Calculated properties

## GeHfO₆Zr (P3m1)
GGA-PBE results
hole mass (harmonic mean over directions): 0.995 m_e
shear modulus (Hill average): 73.17 GPa
Young's modulus (Hill average): 198.0 GPa
elastic constant C11: 319.9 GPa
elastic constant C12: 157.2 GPa

## AlB₅N₆ (P-62m)
rev-vdW-DF2 results
hole mass (harmonic mean over directions): 0.919 m_e

## MgZn6O7 (R3m), +1% biaxial strain in the (0001) plane
GGA-PBEsol results
hole mass (harmonic mean over directions): 0.505 m_e
energy relative to the unstrained cell: 1.673 meV/atom
mean in-plane stress, positive in tension: 2.441 GPa

## ordered Al₀.₅In₁.₅O₃ (R3)
GGA-PBE results
remark: doubtful
hole mass (harmonic mean over directions): 2.717 m_e

## In2AlPAs2 (Cm), at 4 GPa
MS2 results
hole mass (harmonic mean over directions): 0.189 m_e

## HfO₉Sr₃TiZr (Amm2)
DFT-LDA results
hole mass (harmonic mean over directions): 1.338 m_e

## LiO₃Sb (R-3)
r2SCAN+D4 results
remark: doubtful
hole mass (harmonic mean over directions): 3.151 m_e

## alpha-AlLiO₂, P = 3 GPa
r2SCAN+D3(BJ) results
hole mass (harmonic mean over directions): 1.715 m_e